First-principles data

compound & system & functional & remark & result \\
\hline
amorphous SiO2 surface with Si-CH3 species at an areal density of 4.1 nm⁻² & Cl atom (bonded to Si of the surface) of reacted Cl2 (split into CH3Cl (with CH3 from the slab, with no bond to the surface) and Cl (on Si)), areal coverage of 0.69 per square nanometer & PBEsol ΔSCF on r²SCAN+rVV10 geometries & its lab check passed, but had no case like this; one small patch, and a learned potential made the glass; other products may be lower & Cl 2p3/2 core-level binding energy (CLBE, from the surface's pre-adsorption vacuum level, aligned to one measured peak) 205.38 eV \\
bare NiSi (010) substrate (Pnma axes, b < a, c) & Cl atom (bonded to Si of the surface) of reacted SiMeCl3 (split into CH3Cl2Si (on Ni and Si) and Cl (on Si)), areal coverage of 0.89 per square nanometer & PBEsol ΔSCF on r²SCAN+rVV10 geometries & its lab check passed, but had no case like this; the thin slab distorts; the surface is metastable, as it has a lower form; other products may be lower & chlorine 2p3/2 electron binding energy below the Fermi level after calibration against a single experimental peak 198.75 eV \\
clean (-111)-oriented monoclinic HfO2 surface & Cl atom (in Cl4Si2; bonded to Si; one of 2 alike) of reacted Si2Cl6 (split into Cl4Si2 (on Hf and O) and 2 × Cl (on Hf)), areal coverage of 0.76 per square nanometer & PBEsol ΔSCF on r²SCAN+rVV10 geometries & its lab check passed, but had no case like this; other products may be lower & Cl 2p3/2 core-level binding energy (CLBE, from the surface's pre-adsorption vacuum level, aligned to one measured peak) 205.52 eV \\
bare α-Al2O3(0001) & Cl atom (bonded to Al of the surface) of reacted SiH3Cl (split into SiH3 (on O) and Cl (on Al)), coverage 0.73 per nm² & PBEsol ΔSCF on r²SCAN+rVV10 geometries & its lab check passed, but had no case like this; other products may be lower & Cl 2p3/2 core-level binding energy (CLBE, from the surface's pre-adsorption vacuum level, aligned to one measured peak) 202.97 eV \\
bare RuAl(110) & Cl atom (bonded to Al and 2 Ru of the surface; one of 2 alike) of reacted SiCl4 (split into Cl2Si (on Ru) and 2 × Cl (on Al and Ru)), coverage 1.00 per nm² & PBEsol ΔSCF on r²SCAN+rVV10 geometries & its lab check passed, but had no case like this; other products may be lower & chlorine 2p3/2 electron binding energy below the Fermi level after calibration against a single experimental peak 198.97 eV \\
bare (110)-oriented molybdenum surface & Cl atom (bonded to 3 Mo of the surface; one of 3 alike) of the adsorbed product of the step MoCl3* → MoCl2* + Cl* (earlier: MoCl5 dissociates at its bond to Cl, then the fragment gives Cl to the face), areal coverage of 0.89 per square nanometer & PBEsol ΔSCF on r²SCAN+rVV10 geometries & its lab check passed, but had no case like this; the product may have lower forms & chlorine 2p3/2 electron binding energy below the Fermi level after calibration against a single experimental peak 199.40 eV \\
p(2×2)-O/Ir(111) (0.25 ML, fcc hollow) & Cl atom (in Cl2Si; bonded to Si) of reacted SiHCl3 (split into Cl2Si (on Ir and O), H (on O) and Cl (on Ir)), areal coverage of 0.98 per square nanometer & RPBE ΔSCF on r²SCAN+rVV10 geometries & its lab check passed, but had no case like this; other products may be lower & chlorine 2p3/2 electron binding energy below the Fermi level after calibration against a single experimental peak 198.97 eV \\
Si(100)-p(2×2) (clean, buckled dimers) & Cl atom (bonded to S, and to Si of the surface; one of 2 alike) of intact adsorbed SOCl2, areal coverage of 0.85 per square nanometer & PBEsol ΔSCF on r²SCAN+rVV10 geometries & its lab check passed, but had no case like this; at best metastable, as a reacted form is lower; a bond of the surface opens; less sure, as electrons probably drifted into a level that the hole pulls down & Cl 2p3/2 core-level binding energy (CLBE, from the surface's pre-adsorption vacuum level, aligned to one measured peak) 204.23 eV \\
O-precovered Ru(0001) (0.25 ML, hcp sites, 2×2) & Cl atom (in ClGa; bonded to Ga) of reacted GaCl3 (split into ClGa (on Ru) and 2 × Cl (on Ru)), areal coverage of 0.99 per square nanometer & r²SCAN ΔSCF on r²SCAN+rVV10 geometries & its lab check passed, but had no case like this; other products may be lower & chlorine 2p3/2 electron binding energy below the Fermi level after calibration against a single experimental peak 198.44 eV \\
bare C54-phase TiSi2(001) & Cl atom (in Cl4Ta; bonded to Ta, and to Ti of the surface; Cl-Ta 2.43 Å, Cl-surface Ti 2.43 Å; one of 2 alike) of reacted TaCl5 (split into Cl4Ta (on Si and Ti) and Cl (on Ti)), areal coverage of 0.64 per square nanometer & RPBE ΔSCF on r²SCAN+rVV10 geometries & its lab check passed, but had no case like this; the thin slab distorts; the surface is metastable, as it has a lower form; other products may be lower & chlorine 2p3/2 electron binding energy below the Fermi level after calibration against a single experimental peak 199.37 eV \\
bare a-InGaZnO4 surface & Cl atom (bonded to 2 Zn of the surface) of reacted MoO2Cl2 (split into ClMoO2 (on Ga and O) and Cl (on Zn)), areal coverage of 0.86 per square nanometer & r²SCAN ΔSCF on r²SCAN+rVV10 geometries & its lab check passed, but had no case like this; one small patch, and a learned potential made the glass; other products may be lower & Cl 2p3/2 core-level binding energy (CLBE, from the surface's pre-adsorption vacuum level, aligned to one measured peak) 204.65 eV \\